DFT results

When a Ga atom (bonded to 4 O; 3.76 Å from the defect) at an O vacancy holding one H (charge -1; as H on metal; the missing O was bonded to 2 In and 1 Ga; nearest metals Ga at 1.7 Å, In at 1.9 Å, Ga at 3.3 Å, Zn at 3.6 Å and In at 3.7 Å) in low-density non-crystalline InGaZnO₄ (mass density 4.75 g/cm³) is calculated with LAK on r2SCAN geometries (remark: such values missed their lab check; a learned potential made the glass; it may ionize in a larger cell; metals trap two of the electrons, and in HSE06 such forms are almost never as stable as charge +1), the ⁷¹Ga QCC (C_Q) is -27.5 MHz.